DFT results

When Cd2Sc3AlO8 (R-3m) is calculated with WC, the calculated smallest valence-to-conduction band gap at the same k-point is 2.403 eV.
We ran hybrid DFT (HSE06) on K5LiSbAs (No. 160) and found that its calculated smallest valence-to-conduction band gap at the same k-point is 1.133 eV.
When ZnGeO3 ilmenite is calculated with DFT (PBEsol), the calculated smallest valence-to-conduction band gap at the same k-point is 2.497 eV.
We ran hybrid DFT (HSE06) on WInO4 (No. 164) (-1% equibiaxial strain in (10-10)) and found that its calculated smallest valence-to-conduction band gap at the same k-point is 5.074 eV, its elastic strain energy is 0.903 meV/atom and its average in-plane stress (tensile positive) is -0.531 GPa.
We ran GW (G₀W₀@r²SCAN) on AgGaS2 (No. 166) (+2.25% shear deformation between [11-20] and [1-100]) and found that its calculated smallest valence-to-conduction band gap at the same k-point is 2.408 eV. Measurements on unstrained AgGaS2 (I-42d) find a band gap of 2.62 eV (298 K).
When AlPO4 (P6222) is calculated with DFT (PBEsol), the calculated smallest valence-to-conduction band gap at the same k-point is 5.507 eV.
We ran mTASK on S (No. 154) (+1.5% [0001] uniaxial strain) and found that its calculated smallest valence-to-conduction band gap at the same k-point is 3.362 eV.
When NaNbWO6 (No. 113) (+1% equibiaxial strain in (001)) is calculated with evGW0@r²SCAN, the calculated smallest valence-to-conduction band gap at the same k-point is 4.178 eV.
We ran hybrid DFT (HSE06) on PtHgF6 (No. 148) (-0.8% [0001] uniaxial strain) and found that its calculated smallest valence-to-conduction band gap at the same k-point is 3.678 eV, its elastic strain energy is 0.044 meV/atom and its uniaxial stress (tension positive) is -0.175 GPa.
We ran r²SCAN+D3(BJ) on gamma-Mg2GeO4 (external pressure of 2.5 GPa) and found that its calculated smallest valence-to-conduction band gap at the same k-point is 4.225 eV. Measurements on Mg2GeO4 (spinel, Fd-3m) find an optical gap of 5.1 eV (film, spectroscopic ellipsometry).
When C6H5FN2 (No. 2) (external pressure of 4 GPa) is calculated with rev-vdW-DF2, the calculated smallest valence-to-conduction band gap at the same k-point is 3.401 eV.
We ran DFT (LDA) on SnPt3S8 (No. 164) and found that its calculated smallest valence-to-conduction band gap at the same k-point is 0.983 eV.
We ran hybrid DFT (HSE06) on Ge4STe3 (No. 160) and found that its calculated smallest valence-to-conduction band gap at the same k-point is 0.425 eV.
When Sr3In2O5Se (No. 123) is calculated with hybrid DFT (HSE06), the calculated smallest valence-to-conduction band gap at the same k-point is 2.007 eV.
We ran DFT (r2SCAN) on Li2HPS4 (No. 1) (-3% [100] uniaxial strain) and found that its calculated smallest valence-to-conduction band gap at the same k-point is 2.990 eV.
We ran hybrid DFT (HSE06) on Pb7S3Se3Te (R3m) (+2% biaxial strain in the (0001) plane) and found that its calculated smallest valence-to-conduction band gap at the same k-point is 0.854 eV.